When Ga4In2La2PdPt (space group C222) is calculated with r2SCAN, the ΔH_f is -0.8 eV per atom.
We ran LDA on Mg3SeTe2 (space group I-4m2) and found that its ΔH_f is -1.0 eV per atom.
We ran LDA on CuSn3Sr (space group I4mm) and found that its ΔH_f is -0.4 eV per atom.
When CoIn2Cu (space group P4/mmm) is calculated with WC (remark: not the ground state; doubtful: it includes the strain energy of another functional's geometry), the ΔH_f is 0.2 eV per atom.
When BrCl4Cs2OTa (space group I4mm) is calculated with r²SCAN+D3(BJ)-ATM, the ΔH_f is -2.2 eV per atom.
We ran LDA on CrMn2Ni (space group Fm-3m) (remark: doubtful) and found that its ΔH_f is 0.1 eV per atom.
When Ru2SbTi (space group P4/mmm) is calculated with PBEsol, the ΔH_f is -0.4 eV per atom.
When As4Cd2GeSi (space group I-4) is calculated with WC (remark: doubtful: it includes the strain energy of another functional's geometry), the ΔH_f is -0.1 eV per atom.
We ran r2SCAN on BaKO6Sc2 (space group P4/mmm) and found that its ΔH_f is -2.5 eV per atom.
We ran PET-OMat-S+D3(BJ) (machine-learned potential) on BiSSbTe2 (space group P2/m) and found that its ΔH_f is -0.3 eV per atom.
When HfMo2P4Ta (space group Pmm2) is calculated with r²SCAN+SOC, the ΔH_f is -0.9 eV per atom.
We ran r²SCAN+SOC on La3In2Si (space group P-3m1) and found that its ΔH_f is -0.6 eV per atom.
We ran r2SCAN on STe4Zn5 (space group I-4m2) and found that its ΔH_f is -0.6 eV per atom.
When GeO8SiZr2 (space group I-4) is calculated with PBEsol, the ΔH_f is -2.9 eV per atom.
We ran PET-MAD-S 1.6 (machine-learned potential) on HfN2Ti2 (space group Immm) and found that its ΔH_f is -1.7 eV per atom.
When As2BaMg2Sb2Sr3 (space group Cm) is calculated with HSE06, the ΔH_f is -1.1 eV per atom.